| Crystal | Space group | Case | Method | Result |
|---|---|---|---|---|
| ZrPt2Si2 | P4/nmm | (100) surface, 5.8 Å film | DFT (PBEsol) | surface energy 1.97 J/m² |
| tetragonal HfCo<sub>2</sub>B<sub>2</sub> | No. 139 | - | DFT (r2SCAN) | density of states within about 0.2 eV of the Fermi level 0.330 states/eV per atom |